Computed values

crystal, system, theory, remark, "ΔE of reaction, isolated reactants to isolated products [eV]"
"threefold-coordinated Ga with a dangling bond, bonded to two As and one O, near the interface of Al₂O₃ on the Ga-terminated GaAs(001) surface", "0.5 Å into the GaAs from interface 2, the lower cation-terminated (001) face of GaAs against Al2O3, total charge 0, reaction: among the atoms of Ga• + HCl, a step that breaks Ga-As, O-Al, O-Al and O-H and forms Ga-H, Al-O and O-Al", r2SCAN+rVV10, one path at one site in one model; an end point may not be fully relaxed; may include a change elsewhere in the stack; not checked against measurements, 0.52
trivalent Ge center back-bonded to two Ge atoms and one O atom near the Ge(001)/HfO₂ interface, "0.4 Å into the Ge from interface 2, the lower (001) face of Ge against HfO2, total charge 0, reaction: Ge• + H2 → Ge-H + H", r2SCAN+rVV10, "one path at one site in one model; the released atom ends up bonded, not free; not checked against measurements", 1.59
"unsaturated bond on a Si atom bonded to three N atoms, close to the interface of Si₃N₄ on the polar faces of Al₀.₂₅Ga₀.₇₅N", "1.0 Å into the amorphous Si3N4 from interface 2, the N face, (000-1), of Al0.25Ga0.75N against Si3N4, total charge 0, reaction: Si• + HF → Si-F + H", RPBE, "one path at one site in one model; the released atom ends up bonded, not free; not checked against measurements", -0.21